Computed values

Calculations on the reaction Mo(PhEt)2* → Mo(cyclo[C(CHCH3)CHCHCHCHCH])(PhEt)* + H* on Mo(110) precovered with 9.1 O per nm² (1.75 nm² cell, PhEt: ethylbenzene) with RPBE//rev-vdW-DF2 yield an Ea,rev (from separately adsorbed products) of 1.40 eV.
With RPBE//rev-vdW-DF2, we obtain for NH3* dissociation to NH2* + H* on NH/Ru(0001) with 5.9 NH species/nm² (slab cell with a surface area of 1.02 nm²) (remark: the layer rearranges into a lower form than its reference) an Ea,rev (from separately adsorbed products) of 1.37 eV.